gas-phase ligand-exchange TS for WHCl4 + SiH4 → WH2Cl3 + SiH3Cl, on the doublet potential energy surface | ωB97X-V | r_W–Cl (breaking bond): 2.48 Å | Mayer bond order for the W-Cl bond being cleaved: 0.59 | r_Si–H (breaking bond): 1.80 Å | Mayer bond order for the Si-H bond being cleaved: 0.33 | r_W–H (forming bond): 1.74 Å | Mayer bond index for the forming W-H bond: 0.58
amorphous ternary oxide containing indium and zinc in a mole ratio of 1 to 1, In atom (with a share of the trapped electrons; neighbours O at 2.09, 2.38, 2.38, 2.39 and 2.48 Å; nearest metal Zn at 2.75 Å; 2.98 Å from the defect) at interstitial H (charge -1; as a hydroxyl; nearest metals Zn at 2.4 Å, Zn at 2.5 Å, Zn at 2.8 Å, Zn at 2.8 Å and Zn at 2.8 Å) | HSE06 on r2SCAN geometries (remark: such values missed their lab check, which had only other elements; a learned potential made the glass; it may ionize in a larger cell; metals trap two of the electrons, and in HSE06 such forms are almost never as stable as charge +1) | ¹¹⁵In quadrupolar coupling constant C_Q: -382 MHz | asymmetry parameter η of the electric field gradient tensor: 0.04
Ni5Al3 (space group Cmmm), interstitial N next to a vacancy of Ni, vacancy on the 2a Ni site, with the a axis shorter than b | PBEsol + defect scattering theory (remark: not checked against measurements) | direction-averaged residual resistivity per atomic percent in the dilute limit: 36.2 μΩ cm per at.%
AuAl2 (space group Fm-3m), Pd at the Au position (PdAu) | optB86b-vdW on r2SCAN geometries (remark: not checked against measurements) | solution energy of Pd relative to bulk Pd and bulk Au: -0.63 eV
(111) surface of aluminum, initially bare, with 21.8 fluorine atoms added per square nanometer, recoil ejection of AlF from the surface, single trajectory, E_recoil = 12.74 eV, whole-group kick of AlF (shared ligands counted) outward along the normal, 3 Al-Al + 5 Al-F + 1 F-Al anchoring bonds, Al depth 1.01 Å below the highest atom, 0.83 nm² cell at 0 K, departing fragment = kicked atoms + attached ligands − anything broken off | r2SCAN molecular dynamics | rise of the departing fragment at a time of 85.7 fs: 3.52 Å | rise of the departing fragment at a time of 111.96 fs: 4.02 Å | rise of the departing fragment at a time of 137.9 fs: 4.57 Å | rise of the departing fragment at a time of 163.4 fs: 5.01 Å | rise of the departing fragment at a time of 187.22 fs: 5.53 Å
WC-type TaN, vacancy-mediated Mo diffusion on the Ta sublattice, path: the lowest for long-range travel within one plane | RPBE (remark: a rival form or path lies close; not checked against measurements) | ΔV_m (> 0 if the migration barrier rises under compression): 5.5 Å^3 | slope of migration energy vs. tensile biaxial strain in the (001) plane: -175 meV/% | min. dE_m/dε over orientations (uniaxial stress ∥ [100], tensile ε > 0): -104 meV/% | maximum strain derivative of the migration barrier over orientations, uniaxial stress along [100] (tensile strain positive): 23 meV/%
β-Si3N4(0001) functionalized with 6.0 NH2 and 6.0 NH per square nanometer, reaction N-Ta(NH2)2(NMe2)2* + NH3 → N-Ta(NH2)3(NMe2)* + HNMe2 (co-reactant's ligand exchange; following N-H* + Ta(NMe2)5 → N-Ta(NMe2)4* + HNMe2 and then N-Ta(NMe2)4* + NH3 → N-Ta(NH2)(NMe2)3* + HNMe2 and then N-Ta(NH2)(NMe2)3* + NH3 → N-Ta(NH2)2(NMe2)2* + HNMe2; the grafted Ta is bonded to one NH of the surface), simulation cell of area 1.50 nm² | r2SCAN+rVV10 (remark: not checked against measurements; includes a rearrangement after desorption) | gaseous product desorption energy: -0.06 eV
amorphous In-Ga-Zn oxide (In:Ga:Zn = 1:4:1), O atom (bonded to 3 Ga at 1.81 to 2.12 Å), defect-free, quenched sample 6 | r2SCAN (remark: such values missed their lab check; a learned potential made the glass) | oxygen-17 quadrupolar coupling C_Q: 5.05 MHz | asymmetry parameter η of the electric field gradient tensor: 0.71
initially bare InP(110), after adsorbing 10.9 Br per nm², reaction 1/2 Br2(g) → Br(surface), 1.47 nm² cell | (RPA+rSE)@PBEsol//r2SCAN+rVV10 (remark: r2SCAN+rVV10 missed its lab check on metals; a rebuilt layer, which a real surface needn't reach) | mean ΔE_rxn from zero up to this coverage: -1.38 eV
fluorinated anatase TiO2(001) (F_term = 4.7 nm⁻²), etch step *TiF + *O + HF(g) + HF(g) → *TiF-F + *O-H + HF(g) (HF splitting its H-F bond over TiF and O, with a second HF as the proton's relay), cell area 1.28 nm² | rev-vdW-DF2//r2SCAN+rVV10 (remark: not checked against measurements) | E_coads of both molecules before reaction (negative if bound): -1.15 eV | energy of the separated products relative to the separated reactants: -0.82 eV | reaction energy to the adsorbed products, referenced to the separated reactants, excluding desorption: -1.06 eV | E_des of the gaseous product: 0.24 eV
atomistic model 2 of the all-amorphous SiO2-on-InGaZnO4 stack, O vacancy with added F (charge +1; 0.5 Å into the amorphous SiO2 from the interface; nearest its centre are F at 0.0 Å, Si at 1.6 Å and In at 2.3 Å) in a stack | PBEsol on HSE06 geometries (remark: atoms' shifts narrowly missed their lab check; one small model of the interface; includes a wider rearrangement of the stack) | initial-state O 1s core-level shift (CLS) in binding energy due to the defect for a single atom at 3.1 Å from its centre (lower in value of 2 inequivalent sites there): -0.93 eV | initial-state O 1s BE shift due to the defect for the atom with the higher of 2 distinct values 3.1 Å from its center: 0.73 eV | initial-state shift in the 1s binding energy of one oxygen atom caused by the defect centered 3.2 Å away: 0.37 eV | initial-state shift in the 2p binding energy of one silicon atom caused by the defect centered 3.2 Å away: 0.56 eV | initial-state shift in the 1s binding energy of one oxygen atom caused by the defect centered 3.3 Å away: 0.45 eV | initial-state shift in the 2p binding energy of one silicon atom caused by the defect centered 3.3 Å away: -0.11 eV
ordered AlSb0.125As0.875 (space group F-43m), Zn at the Al position (ZnAl), ordered alloy, 16e site, 3 As + 1 Sb neighbours at a mean 2.49 Å | r2SCAN | Bader charge of the Zn atom in charge state -1: 0.53 e
CdTe (space group F-43m), Ag interstitial at the Cd-core 30° Shockley partial dislocation, Burgers vector 1/6⟨112⟩, line along ⟨110⟩, glide plane (111), core structure: glide set, unreconstructed, one defect per 18.5 Å of line | r2SCAN | d_min(Ag–X) in bulk, X = any neighboring atom, charge state +1: 2.89 Å | Löwdin charge of Ag in the bulk, charge state +1: 0.49 e
amorphous multicomponent oxide with In, Ga and Zn cations in a mole ratio of 1:1:2, O atom (bonded to 1 Ga and 3 Zn; 3.00 Å from the defect) at an O vacancy holding one H (charge -1; as H on metal; the missing O was bonded to 1 In, 1 Ga and 2 Zn; nearest metals In at 2.0 Å, Zn at 2.0 Å, Zn at 2.1 Å, Ga at 2.2 Å and Zn at 3.4 Å) | HSE06 on r2SCAN geometries (remark: such values missed their lab check; a learned potential made the glass; metals trap two of the electrons, and in HSE06 such forms are almost never as stable as charge +1) | oxygen-17 quadrupolar coupling C_Q: 3.51 MHz
Al2SiO5/GaN(0001), O atom (bonded to 1 Si at 1.67 Å and 2 Al at 1.76 to 1.79 Å; 3.1 Å from the defect's centre; 2.3 Å into the amorphous Al2SiO5 from the interface at the Ga face (0001) of GaN) at a Ga dangling bond (backed by three N) with added Cl (charge 0; 0.1 Å into the GaN from the interface at the Ga face (0001) of GaN) in a stack | r2SCAN ΔSCF on HSE06 geometries (remark: atoms' shifts narrowly missed their lab check; one small model of the interface; includes a wider rearrangement of the stack) | O 1s CLS vs. the same atom with the defect absent: 0.64 eV
gas-phase dissociative ionization e⁻ + Pt(CO)2(NMe3) → Pt(CO)2 + NMe3⁺ + 2 e⁻ | r2SCAN-D4//ωB97X-D3(BJ) (remark: not checked against measurements) | minimum energy thermochemically required for the reaction at 0 K: 8.24 eV
bare monoclinic HfO2(001), C atom (in C5HF6O2; bonded to 3 F and C; C-F 1.32 to 1.41 Å, C-C 1.56 Å) of reacted hexafluoroacetylacetone (enol) (split into C5HF6O2 (on Hf and O) and H (on O)), coverage 0.95 per nm² | r2SCAN on r2SCAN+rVV10 geometries (remark: the surface is metastable, as it has a lower form; other products may be lower; less sure, as electrons probably drifted into a level that the hole pulls down) | Bader charge on core-ionised C, counting the hole's positive charge: 0.92 e | increase in the adsorbate's Bader electron population with the core hole (an overestimate of the charge transfer): 0.23
V_O in amorphous Ga-Zn-O (Ga:Zn = 5:1 at. ratio) | DD-PBE0 (remark: a learned potential made the glass; not checked against measurements) | std. dev. over samples of the long-range hopping barrier from the deepest site, charge +2: 0.21 eV
adsorbed Ni atom on suspended monolayer GeSe with the puckered, black-phosphorus-like structure | rev-vdW-DF2 (remark: the same atoms are lower as another defect; not checked against measurements) | binding energy of the free neutral atom to the sheet (positive if bound): 3.99 eV
reaction Al(CH3CH(CH2)CH3)3Cl* + Co(tmeda)Cl* → Co(CH3CH(CH2)CH3)(tmeda)Cl* + Al(CH3CH(CH2)CH3)2Cl* on Al/Co-terminated CoAl(110), tmeda: tetramethylethylenediamine | harmonic transition-state theory on RPBE//rev-vdW-DF2 (remark: only an estimate, as no saddle converged) | log10 of the forward rate constant in s⁻¹ at 200 °C, per site at unit coverages: -10.1 | log10 of the forward rate constant in s⁻¹ at 300 °C, per site at unit coverages: -6.2 | log10 of the forward rate constant in s⁻¹ at 400 °C, per site at unit coverages: -3.4
bixbyite-structure In2O3(111) fluorinated to 3.4 F per nm², reaction In(tfac)3* → In vacancy + In(tfac)3(g) (tfac = trifluoroacetylacetonate) at a top In atom (originally bonded to 3 O and 3 F), cell area 1.78 nm² | r2SCAN+rVV10 (remark: not checked against measurements; a state may be metastable) | etch product desorption energy: 3.07 eV
alpha-quartz SiO2 (space group P3221), Hf on Si's site next to S on O's site, charge +1, spin 1/2, about C1 symmetry, nucleus: Si with 3 O at 1.60 Å and 1 S at 2.13 Å, 2.13 Å from the atom with the most spin | DD-PBE0 on HSE06 geometries | ∫(ρ↑ − ρ↓) dV over the atom's Voronoi cell: 0.008 electrons
InGaZnO4 (space group P2/m), pair made of N at the O position and N at the O position (NO–NO), Ga and Zn ordered in rows, charge +2, spin 1, on the O site with 2 Ga and 2 Zn at a mean 1.99 Å and the O site with 3 In and 1 Zn at a mean 2.12 Å, about C1 symmetry, nucleus: O with 2 Ga at 1.90 to 1.96 Å and 2 Zn at 2.02 to 2.10 Å, 3.64 Å from the atom with the most spin | HSE06 (remark: the ground state is unsure) | ¹⁷O A_iso: -6.35 MHz | anisotropic ¹⁷O hyperfine coupling constant b (A∥ = a + 2b): -1.42 MHz | ¹⁷O quadrupolar coupling constant C_Q: 3.52 MHz | η_Q: 0.83 | ∫(ρ↑ − ρ↓) dV over the atom's Voronoi cell: 0.015 electrons | integrated s spin density inside the atomic PAW sphere: 0.001 electrons
amorphous In-Ga-Zn oxide (In:Ga:Zn = 10:1:1), O atom (neighbours In at 2.11 Å (which has 5 O), In at 2.17 Å (5 O), In at 2.17 Å (6 O), In at 2.18 Å (6 O)), defect-free, quenched sample 6, 1 eV broadening, energy scale calibrated to ZnO's measured peak | LAK with a full core hole on r2SCAN geometries (remark: not checked against measurements; a learned potential made the glass) | O K-edge XANES peak height (absolute cross section, peak 1 of 4): 1.11 Mb | σ_peak (O K-edge, 2nd of 4 peaks): 0.67 Mb | photoabsorption cross-section σ at the 3rd of 4 O K-edge peaks: 0.69 Mb | oxygen K-edge X-ray absorption cross section at peak 4 of 4: 0.33 Mb